Simulation summary

crystal & system & method & remark & infrared band strength per cell, summed over the two in-plane axes [km/mol] \\
\hline
α-cristobalite SiO$_2$(101) surface with 4.9 single silanol groups per nm² & band of the bend of OH bonded to Hf and Sn (mixed with the Sn-O stretch of OH bonded to Hf and Sn; the lower in wavenumber of 2 such; one mode per cell) at the reacting site after the step Sn-O-H* + HfCl4 → Sn-O-HfCl3* + HCl (earlier: SnCl4 binds at O-H and loses Cl as HCl, then H2O replaces the grafted group's Cl with OH, releasing HCl (three times)), 1.6 nm² cell & PBEsol & not checked against measurements; the product may have lower forms; less sure, as it couples to atoms that were held; rough, from few k-points & 23 \\